Computed values

Within optB86b-vdW, the (110) surface of CuBi3O6 (P2/m) (12.6 Å film) is found to have an electron affinity of 5.01 eV.